DFT results

A Pt dopant on a Sn site (Pt_Sn) in rutile SnO2 in P42/mnm (charge state q = 0) was studied in HSE06 hybrid DFT, where its distance between Pt and its 6 nearest O neighbours equals 2.01 Å and its Pt–O bond-stretching force constant (6 nearest O neighbours) equals 11.3 eV/Å².